CsAg(SeO<sub>4</sub>)<sub>2</sub> (C2/m, No. 12) by r²SCAN → electron mass (along b) 0.89 m_e, electron mass (at 7° from c) 47 m_e